{"compound": "CuAu2Pd", "space_group": "P3m1, No. 156", "system": "under 8 GPa", "method": "DFT (LDA)", "calculated band gap [eV]": 0.00}
{"compound": "MgF2", "space_group": "Pa-3", "method": "GW (G₀W₀@PBEsol)", "calculated band gap [eV]": 11.19, "observed": "MgF2 (P42/mnm): band gap = 12.2 eV"}
{"compound": "B27-TiB", "system": "-1.6% (001) biaxial strain", "method": "AM05", "calculated band gap [eV]": 0.00, "observed": "unstrained TiB (Pnma): band gap = 0 eV (a metal, no gap)"}
{"compound": "Ni5La", "space_group": "P6/mmm, No. 191", "system": "at the lattice parameters of LuNi5", "method": "DFT (LDA)", "calculated band gap [eV]": 0.00, "observed": "unstrained Ni5La (Haucke compound, P6/mmm): band gap = 0 eV (a metal, no gap)"}
{"compound": "Cu2CdMgO4", "space_group": "Pm, No. 6", "method": "DFT (r2SCAN)", "calculated band gap [eV]": 0.00}
{"compound": "cubic perovskite BaNbO3", "space_group": "Pm-3m", "system": "-0.75% uniaxial strain along [110]", "method": "DFT (r2SCAN)", "calculated band gap [eV]": 0.00}
{"compound": "PbBaCs2Cl6", "space_group": "P4/mmm, No. 123", "method": "PBE+D3", "calculated band gap [eV]": 2.79}
{"compound": "TaAg2SbO6", "space_group": "R-3, No. 148", "system": "[1-100]–[0001] shear strain: +3.6%", "method": "HSE06@PBE", "calculated band gap [eV]": 3.33}
{"compound": "ordered Cs0.5K0.5Br", "space_group": "P-3m1, No. 164", "method": "GW (G₀W₀@PBE)", "calculated band gap [eV]": 6.65}
{"compound": "rutile (TiO2)", "system": "+2.4% equibiaxial strain in (100), other strain components zero", "method": "GLLB-SC", "calculated band gap [eV]": 3.72, "observed": "unstrained TiO2 (rutile, P42/mnm): band gap = 3.0 eV"}
{"compound": "wurtzite SiC", "system": "hexagonal wurtzite as starting point", "method": "DFT (PBEsol)", "calculated band gap [eV]": 2.12, "observed": "band gap = 3.3 eV (2H, indirect)"}
{"compound": "MoPAs", "space_group": "Cmc21, No. 36", "system": "under uniaxial strain of +1.2% in the [100] direction", "method": "DFT (LDA)", "calculated band gap [eV]": 0.00}